Computed values

r2SCAN on HSE06 geometries gives Sc on Al's site next to Zr on Al's site in wurtzite AlN (P63mc) (charge -1, spin 1, about Cs symmetry, nucleus: N with 3 Al at 1.87 to 1.89 Å, 1 Sc at 2.13 Å and 1 Zr at 2.71 Å, 2.71 Å from the atom with the most spin) (remark: in a test radical the isotropic part was over 25% off the all-electron value) a ¹⁴N isotropic hyperfine coupling constant of 0.82 MHz and a ¹⁴N anisotropic hyperfine constant b (A∥ = a + 2b) of 0.63 MHz.

r2SCAN on HSE06 geometries gives Fe on Ga's site next to Li on Ga's site in wurtzite GaN (P63mc) (charge -1, spin 3, about Cs symmetry, nucleus: N with 1 Fe at 1.88 Å, 2 Ga at 1.90 Å and 1 Li at 2.00 Å, 1.88 Å from the atom with the most spin) (remark: a state with opposed spins is lower; not HSE06's ground state; in a test radical the isotropic part was over 25% off the all-electron value) a ¹⁴N isotropic hyperfine coupling constant of 6.08 MHz and a ¹⁴N anisotropic hyperfine constant b (A∥ = a + 2b) of -0.82 MHz.

DD-PBE0 on HSE06 geometries predicts that substitutional Mg on the B site adjacent to substitutional Mg on the B site in boron nitride (F-43m) (charge 0, spin 1, about C2v symmetry, nucleus: N with 4 B at 1.53 to 1.58 Å, 4.83 Å from the atom with the most spin, mean of 2 alike) (remark: probably depends on the cell's size) has a ¹⁴N isotropic hyperfine coupling constant of 2.02 MHz, a ¹⁴N anisotropic hyperfine constant b (A∥ = a + 2b) of 1.88 MHz, a ¹⁴N nuclear quadrupole coupling constant of 0.27 MHz and a site spin magnetisation (Voronoi-cell integration) of 0.060 electrons.

DD-PBE0 on HSE06 geometries predicts that substitutional Ge on the Si site adjacent to substitutional Mg on the Si site in beta-trisilicon tetranitride (charge -1, spin 1/2, about Cs symmetry, nucleus: N with 1 Si at 1.73 Å, 1 Ge at 1.82 Å and 1 Mg at 2.00 Å, with the most spin) has a ¹⁴N isotropic hyperfine coupling constant of 24.9 MHz, a ¹⁴N anisotropic hyperfine constant b (A∥ = a + 2b) of 37.1 MHz and a site spin magnetisation (Voronoi-cell integration) of 0.769 electrons.